Within r2SCAN meta-GGA, an O atom (bonded to 1 In, 1 Ga and 1 Zn; to 1 In and 2 Ga without the defect; 1.46 Å from the defect) at interstitial H (charge +1; as a hydroxyl; nearest metals Ga at 2.2 Å, Zn at 2.3 Å, Zn at 2.4 Å, In at 3.1 Å and Ga at 3.1 Å) in amorphous InGaZnO4 with a low mass density of 4.75 g cm⁻³ (remark: such values missed their lab check; a learned potential made the glass; includes a lasting rearrangement of the glass; the sign means little, as η is near 1) is found to have a ¹⁷O C_Q of 2.61 MHz and an EFG asymmetry parameter η of 0.93.

An O atom (bonded to 4 In; 2.40 Å from the defect) at an O vacancy holding one H (charge +1; as H on metal; the missing O was bonded to 3 In; nearest metals In at 2.0 Å, In at 2.5 Å, Zn at 2.8 Å, In at 2.9 Å and In at 3.3 Å) in amorphous In-Ga-Zn oxide (In:Ga:Zn = 4:2:3) was studied in r2SCAN meta-GGA (remark: such values missed their lab check; a learned potential made the glass), where its ¹⁷O C_Q equals 2.79 MHz and its EFG asymmetry parameter η equals 0.74.

Within r2SCAN meta-GGA, an O atom (bonded to 1 Ga and 2 Zn; 3.83 Å from the defect) at interstitial H (charge +1; as a hydroxyl; nearest metals Ga at 2.4 Å, Ga at 2.6 Å, Zn at 2.6 Å, Zn at 2.6 Å and Zn at 2.6 Å) in amorphous gallium zinc oxide with an atomic Ga:Zn ratio of 1:1 (remark: such values missed their lab check; a learned potential made the glass; includes a lasting rearrangement of the glass; the sign means little, as η is near 1) is found to have a ¹⁷O C_Q of 4.72 MHz and an EFG asymmetry parameter η of 0.90.

An O atom (bonded to 3 Ga; 3.60 Å from the defect) at interstitial H (charge -1; as a hydroxyl; nearest metals Ga at 2.0 Å, Ga at 2.5 Å, Ga at 2.5 Å, Ga at 3.1 Å and Ga at 3.7 Å) in a-Ga2O3 was studied in HSE06 on r²SCAN geometries (remark: such values missed their lab check; a learned potential made the glass; metals trap two of the electrons, and in HSE06 such forms are almost never as stable as charge +1), where its ¹⁷O C_Q equals 4.89 MHz.

An O atom (bonded to 4 In; 3.27 Å from the defect) at interstitial H (charge +1; as a hydroxyl; nearest metals Ga at 2.3 Å, In at 2.6 Å, In at 2.8 Å, In at 3.0 Å and In at 3.0 Å) in amorphous indium gallium oxide with an atomic In:Ga ratio of 3:1 was studied in r2SCAN meta-GGA (remark: such values missed their lab check; a learned potential made the glass), where its ¹⁷O C_Q equals 0.63 MHz and its EFG asymmetry parameter η equals 0.38.

An O atom (bonded to 2 In and 1 Zn; 3.52 Å from the defect) at interstitial H (charge -1; as H on metal; nearest metals Ga at 1.6 Å, Zn at 2.1 Å, In at 2.7 Å, Zn at 3.2 Å and Ga at 3.3 Å) in amorphous phase of In-Ga-Zn-O with 1:3:6 cation stoichiometry was studied in LAK on r²SCAN geometries (remark: such values missed their lab check; a learned potential made the glass; usually not the lowest form at this charge; includes a lasting rearrangement of the glass), where its ¹⁷O C_Q equals 4.58 MHz.

An O atom (bonded to 2 In, 1 Ga and 1 Zn; 2.62 Å from the defect) at interstitial H (charge -1; as H on metal; nearest metals In at 1.8 Å, Zn at 2.2 Å, Zn at 2.9 Å, Zn at 2.9 Å and Ga at 3.1 Å) in amorphous phase of In-Ga-Zn-O with 1:3:2 cation stoichiometry was studied in LAK on r²SCAN geometries (remark: such values missed their lab check; a learned potential made the glass; usually not the lowest form at this charge; includes a lasting rearrangement of the glass), where its ¹⁷O C_Q equals 2.95 MHz.

Within r2SCAN meta-GGA, an O atom (bonded to 1 In and 2 Ga; 2.54 Å from the defect) at interstitial H (charge -1; as H on metal; nearest metals Ga at 1.6 Å, In at 1.9 Å, Ga at 2.7 Å, Zn at 3.1 Å and Ga at 3.2 Å) in amorphous phase of In-Ga-Zn-O with 2:2:1 cation stoichiometry (remark: such values missed their lab check; a learned potential made the glass; usually not the lowest form at this charge) is found to have a ¹⁷O C_Q of 5.05 MHz and an EFG asymmetry parameter η of 0.44.